Q: What does SevenNet-0+D3(BJ) (machine-learned potential) give for the (010) face of monoclinic Ga2SSeTe in Cm, no. 8 (3.9 Å film)?
A: The surface energy is 0.37 J/m².

Q: What does r²SCAN give for the (001) face of monoclinic NaAsS2 in C2/c, no. 15 (5.5 Å film)?
A: The surface energy is 0.13 J/m².

Q: What does r²SCAN give for the (10-10) face of hexagonal ScAgGe in P-62m, no. 189 (7.9 Å film)?
A: The surface energy is 1.40 J/m².

Q: What does GGA-PBEsol give for the (100) face of tetragonal CdZn4SSe4 in I-4m2, no. 119 (6.0 Å film)?
A: The surface energy is 0.44 J/m².

Q: What does r²SCAN give for the (100) face of tetragonal TiNbAu in P4/nmm, no. 129 (8.3 Å film)?
A: The surface energy is 2.12 J/m².

Q: What does HSE give for the (11-20) surface of Nb2CSi in P63/mmc (8.0 Å film) (remark: doubtful: it includes the strain energy of another functional's geometry)?
A: The surface energy is 2.66 J/m².

Q: What does MS1 give for the (10-10) face of rhombohedral MgLa3Zn4 in R-3m, no. 166 (7.3 Å film) (remark: doubtful: it includes the strain energy of another functional's geometry)?
A: The surface energy is 0.96 J/m².

Task: estimate the GGA-PBEsol result for the (110) face of tetragonal V4CrMn in P4/mmm, no. 123 (8.1 Å film).
Answer: surface energy 3.11 J/m²

Task: estimate the HSE result for the (0001) face of rhombohedral Ca4Au2Ge in R-3m, no. 166 (16.5 Å film) (remark: doubtful: it includes the strain energy of another functional's geometry).
Answer: surface energy 0.49 J/m²

Task: estimate the HSE result for the (10-10) face of hexagonal Zr3RhPd2Al3 in P-62m, no. 189 (12.4 Å film) (remark: doubtful: it includes the strain energy of another functional's geometry).
Answer: surface energy 2.00 J/m²

Task: estimate the PET-OMat-S (machine-learned potential) result for the (110) face of tetragonal MoMn2Al in P4/mmm, no. 123 (4.2 Å film).
Answer: surface energy 2.02 J/m²

Q: What does PET-MAD-S 1.6 (machine-learned potential) give for the (100) face of monoclinic Mo3Al8 in C2/m, no. 12 (13.5 Å film)?
A: The surface energy is 2.42 J/m².

Q: What does optPBE-vdW give for the (110) face of tetragonal MnAgZn in P4/nmm, no. 129 (7.9 Å film) (remark: doubtful: it includes the strain energy of another functional's geometry)?
A: The surface energy is 1.44 J/m².

Q: What does r²SCAN give for the (010) face of orthorhombic RaMg2S3 in Immm, no. 71 (5.2 Å film)?
A: The surface energy is 0.42 J/m².

Q: What does optB88-vdW give for the (001) surface of Au3Cu2 in C2/m (8.9 Å film) (remark: doubtful: it includes the strain energy of another functional's geometry)?
A: The surface energy is 1.27 J/m².
In the lab, Cu0.4Au0.6 (alloy) shows a mean surface energy of 0.91 J/m² (1123 K).

Task: estimate the PET-OMAD-S (machine-learned potential) result for the (001) face of orthorhombic GaAl2PAs2 in Immm, no. 71 (5.7 Å film).
Answer: surface energy 0.88 J/m²

Task: estimate the r²SCAN+D3(BJ)-ATM result for the (010) face of orthorhombic HfWTi2O8 in Cmmm, no. 65 (10.0 Å film).
Answer: surface energy 0.87 J/m²

Q: What does r²SCAN give for the (010) face of monoclinic Ca2AlBiO6 in P2_1/c, no. 14 (11.1 Å film)?
A: The surface energy is 1.38 J/m².

Q: What does HSE give for the (100) surface of Sr2BeP2 in Cmc21 (5.9 Å film) (remark: doubtful: it includes the strain energy of another functional's geometry)?
A: The surface energy is 0.81 J/m².

Task: estimate the r²SCAN result for the (010) face of orthorhombic NaLiTe in Pnma, no. 62 (11.4 Å film).
Answer: surface energy 0.44 J/m²

Task: estimate the r²SCAN+D3(BJ)-ATM+SOC result for the (001) surface of CuPtBiS3 in P212121 (12.5 Å film) (remark: doubtful: it includes the strain energy of another functional's geometry).
Answer: surface energy 0.48 J/m²

Q: What does r²SCAN+rVV10 give for the (001) face of orthorhombic Hf6MnZn5 in Immm, no. 71 (13.7 Å film)?
A: The surface energy is 2.15 J/m².

Task: estimate the r²SCAN result for the (010) face of orthorhombic La3As2S in Immm, no. 71 (9.0 Å film).
Answer: surface energy 0.66 J/m²

Q: What does HSE give for the (10-10) surface of Nb2NiAl3 in P63/mmc (8.9 Å film) (remark: doubtful: it includes the strain energy of another functional's geometry)?
A: The surface energy is 2.28 J/m².